Computed values

According to r2SCAN, the (10-12) surface of CuAuGa2O4 (P-6m2) (ending in half a plane of O over CuO, from the bulk band edges) has an ionization potential of 5.42 eV.
At the r2SCAN level, the (100) surface of orthorhombic lanthanum yttrium oxide (2 O termination above LaO) shows a filled surface states above valence top of 0.38 eV, an empty surface states below conduction bottom of 1.00 eV and a tensile surface stress averaged over directions of 0.8 N/m.
According to HSE06, the La_Sr defect in brownmillerite In2O5Sr2 has a transition level above valence band (+1/0) of 2.28 eV and a transition level below conduction band (+1/0) of 0.03 eV.
At the r2SCAN with HSE06 band edges level, the Si_B defect in calcite-type scandium borate (R-3c, No. 167) (in the growth that favours it most) shows a formation energy with Fermi level at valence band top (charge +1) of -1.87 eV, a formation energy with Fermi level at valence band top (charge 0) of 2.97 eV and a formation energy with Fermi level at valence band top (charge -1) of 7.86 eV.
According to r2SCAN, hydrogen diffusing interstitially in cobalt disilicide (Fm-3m, No. 225) (fluorite-type) has a migration barrier (in all three dimensions) of 0.20 eV.
At the r2SCAN level, the (11-20) surface of CaAgAs (P-62m) (ending in Ag over 2 Ag and, on the other side, ending in 2 Ca over Ca) shows a mean surface energy of 1.04 J/m² and a mean tensile surface stress averaged over directions of 0.3 N/m.
At the r2SCAN level, the (221) surface of cubic perovskite SRO (a half-occupied layer of RuO2 termination above SrO) shows a moment within spheres of topmost atoms (Ru) of 0.43 μB.
At the r2SCAN level, the (100) surface of SmTiO3Cl (C2/m) (ending in O over TiCl) shows a surface energy of 0.59 J/m².